DFT results

r2SCAN+rVV10 predicts that the band of the symmetric N-C stretch of CH3 bonded to N (one mode per cell) at the reacting site after the step O-H* + SiMe2(NMe2)2 → O-SiMe2(NMe2)* + HNMe2 on Q³ α-cristobalite SiO2(101) surface (4.9 SiOH nm⁻²) (lateral cell size 1.6 nm²) (remark: such values missed their lab check in r2SCAN+rVV10; the product may have lower forms) has a harmonic wavenumber of 952 cm-1.